Computed values

At the MS0 level, aluminum replacing vanadium in monoclinic O7Si2SrV (P21/m) (1 in 4) (remark: doubtful: the moment doesn't fit the electron count, so bands are partly filled on this k-mesh) shows a total spin moment per cell of 2.252 μB and a highest spin moment of any atom of 0.784 μB.
According to vdW-DF2, a neutral fluorine self-interstitial in PbFCl-type BaFI (24-atom cell) (remark: doubtful) has a total spin moment per cell of 0.333 μB and a highest spin moment of any atom of 0.110 μB.